At the r2SCAN, harmonic level, Sc6Ti2N7 in Fm-3m (element: Ti) shows a r2SCAN rms vibrational amplitude of Ti per Cartesian direction at 298 K of 0.068 Å.